Calculations on W on Hf's site near the interface of amorphous HfO2 on monolayer WSe2 (3.4 Å into the amorphous HfO2 from interface 1, at a site bonded to 6 O) with HSE06+D3(BJ) (remark: one site in one model; one charge is only metastable; the glass itself may hold the carrier; this method missed its lab check) yield a transition level above valence band of monolayer WSe2 (-1/-2) of 2.61 eV, a transition level below conduction band of monolayer WSe2 (-1/-2) of -0.86 eV, a transition level above valence band of amorphous HfO2 (-1/-2) of 4.96 eV and a transition level below conduction band of amorphous HfO2 (-1/-2) of 0.60 eV.

Calculations on an O vacancy near the interface between amorphous Al$_{2}$O$_{3}$ and monolayer WSe$_{2}$, Al$_{2}$O$_{3}$ on top (z = 4.9 Å into a-Al$_{2}$O$_{3}$ (z = 0 at interface 2), bonding neighbors: 3 Al) with HISS (remark: one site in one model; one charge is only metastable; not converged with the cell's size; a lower structure may be missing; the same calculation in HSE06 missed its lab check) yield a transition level above valence band of monolayer WSe2 (+2/+1) of 2.21 eV.